First-principles data

[r2SCAN molecular dynamics] graphite(0001), one impact of a neutral 48 eV Ar atom, incident along the normal, on a line that passes 0.08 Å from C at the top and 1.36 Å from C at the top, slab at 0 K (remark: one trajectory, not a mean): Ar projectile depth at deepest penetration (from the topmost host atom, positive downward) = 0.12 Å, r_min(projectile–C) over the trajectory = 1.27 Å, max. recoil KE of any C slab atom = 15.20 eV
[r2SCAN molecular dynamics] Si(100)-(2×1), with one Br on each dimer atom, one impact of a neutral 25 eV Ar atom, incident along the normal, on a line that passes 0.53 Å from Si 2.5 Å below the top and 1.39 Å from Si 3.8 Å below the top, slab at 0 K (remark: one trajectory, not a mean): Ar projectile depth at deepest penetration (from the topmost host atom, positive downward) = 1.65 Å, r_min(projectile–Br) over the trajectory = 2.44 Å, r_min(projectile–Si) over the trajectory = 1.64 Å, max. recoil KE of any Si slab atom = 8.47 eV, max. recoil KE of any Br slab atom = 1.14 eV
[r2SCAN molecular dynamics] rearranged form of amorphous Si3N4 with NH2 and NH, one impact of a neutral 15 eV Ar atom, incident along the normal, on a line that passes 1.12 Å from N 4.2 Å below the top and 0.41 Å from Si 5.2 Å below the top, slab at 0 K (remark: one trajectory, not a mean; a learned potential made the glass): Ar projectile depth at deepest penetration (from the topmost host atom, positive downward) = 3.81 Å, r_min(projectile–H) over the trajectory = 2.00 Å, r_min(projectile–N) over the trajectory = 1.99 Å, r_min(projectile–Si) over the trajectory = 2.04 Å
[PBEsol molecular dynamics] bare (110) face of Mo, one impact of a neutral 15 eV Ar atom, normal impact on a slab at 0 K, aimed 0.1 Å away from the topmost Mo, with a top Mo atom 0.10 Å off the incident axis and another Mo, 2.1 Å deep, 1.47 Å off it (remark: not checked against measurements; one trajectory, not a mean): Ar projectile depth at deepest penetration (from the topmost host atom, positive downward) = -1.53 Å, greatest recoil energy of any of the slab's atoms = 8.93 eV